DFT-r2SCAN predicts that L21 Co2FeGe has a theoretical density of 8.84 g/cc, an energy above the convex hull of competing phases of -23 meV/atom, a cohesive energy (E_coh) of 4.69 eV atom⁻¹ and a D(EF) of 0.15 per eV per atom.